Simulation summary

crystal  method  volume [Å³ per atom]
chalcopyrite-type CuPN2  r2SCAN+rVV10  9